With HSE06+SOC, we obtain for BiLaOS$_2$ (No. 129) a undoped carriers of each sign (300 K) of 8.1e+13 per cm³.
Calculations on RhNiF$_6$ (No. 148) with GW (G0W0 from r2SCAN) yield a calculated band gap of 0.8 eV.
With HSE06 hybrid DFT, we obtain for RhMnCuO$_6$ (No. 163) a calculated band gap of 0.5 eV.
With r2SCAN meta-GGA, we obtain for the 189Os Mössbauer spectrum of KOs(PO4)2 (R-3) a quadrupole coupling (Os) of -3.22 mm/s, a field gradient Vzz (Os) of -4.52 ×10²¹ V/m² and a field gradient's asymmetry (Os) of 0.30.
With r2SCAN meta-GGA, we obtain for Sr4IrAu (P4/mmm) a field gradient Vzz (Ir) of -0.98 ×10²¹ V/m² and a field gradient's asymmetry (Ir) of 0.00.
Calculations on Ga$_2$FeZr$_3$Hf$_3$ (No. 189) with r2SCAN+SOC yield an orbital moments (spins along c, Hf) of -0.005 μB, an orbital moments (spins along c, Zr) of -0.006 μB, an orbital moments (spins along c, Fe) of 0.037 μB and an orbital moments (spins along [210], Hf) of -0.008 μB.
With r2SCAN meta-GGA, we obtain for BaPtP$_2$O$_8$ (No. 12) a rms displacement at 298 K (Ba, a) of 0.111 Å, a rms displacement at 298 K (Ba, b) of 0.117 Å, a rms displacement at 298 K (Ba, c) of 0.082 Å, a rms displacement at 298 K (Pt, a) of 0.062 Å, a rms displacement at 298 K (Pt, b) of 0.055 Å and a rms displacement at 298 K (Pt, c) of 0.067 Å.
With HSE06 hybrid DFT, we obtain for the N$_{\mathrm{O}}$-V$_{\mathrm{O}}$ complex in rhombohedral AlLaO$_3$ (No. 167) a binding energy (positive if they attract) (Fermi level at mid-gap) of 0.58 eV and a binding energy (positive if they attract) (Fermi level at the conduction band's bottom) of 0.18 eV.
With r2SCAN meta-GGA, we obtain for ZrTaP$_3$O$_{12}$ (No. 161) (300 K) a frequency below which heat is carried in 100 nm grains (50%) of 83 cm-1 and a frequency below which heat is carried in 100 nm grains (90%) of 248 cm-1.
With r2SCAN+SOC, we obtain for SnV$_4$C$_2$S (No. 187) a magnetic anisotropy constant of 0.036 MJ/m³ and a magnetic anisotropy energy of 0.011 meV per magnetic atom.
With r2SCAN with HSE06 band edges, we obtain for K$_{\mathrm{Ba}}$ in PtZnBa$_3$O$_6$ (No. 167) (at the defect's most favorable μ limit) (remark: further charges may be stable) a formation energy with Fermi level in mid gap of -0.83 eV.
Calculations on SnCrSr$_2$O$_6$ (No. 12) with r2SCAN+SOC yield an orbital moments (spins along [0.02 0 1], Cr) of -0.045 μB and an orbital moments (spins along b, Cr) of -0.044 μB.